orthorhombic Ca2LaZn (Cmcm) (gap: HSE06) was studied in r2SCAN+rVV10, with independent particles, where its thickness for an optical density of 3 at 193 nm equals 78 nm, its film's refractive index n at 193 nm equals 1.13 and its film's extinction coefficient k at 193 nm equals 1.43. Sc2CuSi3 (Fmmm) (gap: HSE06) was studied in r2SCAN, with independent particles, where its thickness for an optical density of 3 at 193 nm equals 41 nm, its film's refractive index n at 193 nm equals 1.57 and its film's extinction coefficient k at 193 nm equals 2.60.